{"compound": "isolated slab with 10 metal-atom layers built from bulk ferroelectric Pca21 HfO2 in the (111) orientation", "system": "spontaneous polarization along c, positive termination takes up 1 OH⁻ and negative termination 1 H⁺, both per 45 Å²", "method": "r²SCAN+rVV10", "remark": "not checked against measurements; sensitive to the arrangement of H; the k-mesh can miss a band edge", "ionization energy I at the face with positive polarization charge [eV]": 6.52, "IP (P⁻ surface) [eV]": 5.68, "electron affinity (EA) on the face with positive polarisation charge [eV]": 2.40, "electron affinity E_vac − EC on the side with negative bound polarization charge [eV]": 1.56, "calculated E_gap (counting any surface states) [eV]": 4.12}
{"compound": "amorphous oxide of In and Zn in the atomic ratio 1:1", "system": "In atom (bonded to 6 O; 3.55 Å from the defect) at an O vacancy (charge +2; the missing O was bonded to 2 In and 2 Zn; nearest metals In at 2.4 Å, In at 2.7 Å, Zn at 2.7 Å, Zn at 2.7 Å and Zn at 2.7 Å)", "method": "HSE06 on r²SCAN geometries", "remark": "such values missed their lab check, which had only other elements; a learned potential made the glass", "C_Q(¹¹⁵In) [MHz]": -218}
{"compound": "hexagonal boron nitride", "system": "silicon–carbon defect pair (Si_B–C_N), at the measured lattice, charge +1, spin 1/2, about Cs symmetry, nucleus: Si with 3 N at 1.67 to 1.94 Å and 1 C at 1.74 Å, part of the defect, 1.74 Å from the atom with the most spin", "method": "HSE06", "site spin magnetisation (Voronoi-cell integration) [electrons]": 0.025, "s-orbital spin population in the atom's PAW sphere [electrons]": -0.004, "l = 1 component of the spin population in the atom's PAW sphere [electrons]": 0.001, "d-orbital spin population in the atom's PAW sphere [electrons]": 0.015}
{"compound": "2H-molybdenum diselenide", "space_group": "No. 194", "system": "iodine replacing selenium (I_Se)", "method": "DD-RSH-CAM", "remark": "not converged with the cell's size; this method missed its lab check", "(+1/0) thermodynamic transition level above the valence band edge [eV]": 0.90, "(+1/0) thermodynamic transition level below the conduction band edge [eV]": 0.48}
{"compound": "extra Mo atom in low-density amorphous SiO2", "system": "charge q = +1, EF − E_VBM = Eg/2, mean of the per-cell minimum-energy sites", "method": "HSE06 on r²SCAN geometries", "remark": "not checked against measurements; the glass is a bond-switching model", "solution energy relative to an isolated Mo atom [eV]": -1.48}
{"compound": "gaseous BMe2(CH2Ph)", "system": "name: (benzyl)dimethylborane", "method": "ωB97M-V//ωB97X-D3(BJ)", "cation relaxation energy (E_relaxed − E_neutral geometry) [eV]": -0.25}
{"compound": "atomic fluorine incorporated interstitially just below the Sc-terminated (010) facet of ScSi", "system": "axes c < a < b, the most weakly bound atom of an adsorbed layer of 10.3 F atoms/nm² (6 per cell), with the others left on the surface, most stable site 2.15 to 4.3 Å deep", "method": "rev-vdW-DF2", "F z-coordinate relative to the top atoms of the clean slab (positive towards vacuum) [angstrom]": -3.58, "d_min(F–Sc) [angstrom]": 2.16, "d_min(F–Si) [angstrom]": 2.60, "r(F···F) to the closest other F in the layer [angstrom]": 5.61, "partial charge on F from Bader analysis [e]": -0.88}
{"compound": "MoO2Br2* dissociation to MoOBr2* + O* on Al/Mo(110) with 14.3 Al atoms/nm²", "system": "lateral cell area: 1.12 nm²", "method": "harmonic transition-state theory on RPBE//rev-vdW-DF2", "remark": "the barrier may be far too high, as the top wasn't joined to the reactant; no saddle, as the path falls straight to the products; may be too fast, as any rise to the separated fragments isn't counted", "log10 of the probability of reaction per surface impingement from the gas at 300 °C": 0.0}